[r²SCAN+rVV10] parallel bilayer of GaSe-type AlS in AbbA BccB stacking, site letters run upward through the stack, cations lowercase and anions uppercase: interlayer spacing between the facing atomic planes = 3.265 Å, interlayer shear mode of rigid layers = 19.3 cm-1, interlayer breathing mode of rigid layers = 38.4 cm-1
[optB86b-vdW] parallel-stacked bilayer WSi2N4 (AbBcBbA BcCaCcB), strain: +4% biaxial, stacking order: bottom → top, anions: uppercase (remark: not checked against measurements): interlayer spacing between the facing atomic planes = 2.960 Å, electrostatic potential step (vacuum above minus below) = 221.8 mV, interlayer shear mode of rigid layers = 17.3 cm-1, interlayer breathing mode of rigid layers = 28.1 cm-1, mean electrostatic potential at the upper layer's atoms minus the lower's = 217.2 mV
[rev-vdW-DF2] 2-QL In2S3 film (α-In2Se3 prototype) with AbBcA–BaCcB stacking and an octahedral–octahedral interface, compressive normal stress of 8 GPa across the layers, letters run bottom to top, capital letters denote anions (remark: not checked against measurements; a layer's own planes slip at some shifts, so it may keep its form only by symmetry): interlayer spacing between the facing atomic planes = 2.262 Å, electrostatic potential step (vacuum above minus below) = 30.1 mV, interlayer shear mode of rigid layers = 33.4 cm-1, interlayer breathing mode of rigid layers = 55.7 cm-1, mean electrostatic potential at the upper layer's atoms minus the lower's = 28.1 mV
[optB86b-vdW] PtSSe (S-Pt-Se upward) on PtSe2, AbC AcB stacked heterobilayer, stacking notation starts at the bottom, capitals mark anions, common in-plane lattice imposed on the layers (remark: not checked against measurements; sensitive to the choice of valence shells): interlayer spacing between the facing atomic planes = 2.775 Å
[rev-vdW-DF2] pair of identically oriented GaSe monolayers stacked as AbbA BccB, strain: -2% biaxial, stacking order: bottom → top, anions: uppercase (remark: not checked against measurements; sensitive to the choice of valence shells): interlayer spacing between the facing atomic planes = 3.249 Å
[optB86b-vdW] bilayer of GaSe-type Ga2SeTe (Te-Ga-Ga-Se from the bottom) on ZrSe2 in AbC AccA stacking, stacking notation starts at the bottom, capitals mark anions, common in-plane lattice imposed on the layers (remark: not checked against measurements; rough, as the gap is nearly or fully closed; sensitive to the choice of valence shells): interlayer spacing between the facing atomic planes = 3.190 Å
[optB86b-vdW] bilayer of GaSe-type Ga2SSe (S-Ga-Ga-Se from the bottom) on GaSe in AbbA BaaB stacking, stacking notation starts at the bottom, capitals mark anions, common in-plane lattice imposed on the layers (remark: not checked against measurements; sensitive to the choice of valence shells): interlayer spacing between the facing atomic planes = 3.197 Å
[DFT-LDA] parallel-stacked bilayer MoSi2N4 (AbBcBbA BcCaCcB), strain: +2% biaxial, stacking order: bottom → top, anions: uppercase (remark: not checked against measurements): interlayer spacing between the facing atomic planes = 2.976 Å, electrostatic potential step (vacuum above minus below) = 175.8 mV, interlayer shear mode of rigid layers = 18.3 cm-1, interlayer breathing mode of rigid layers = 28.8 cm-1, mean electrostatic potential at the upper layer's atoms minus the lower's = 171.4 mV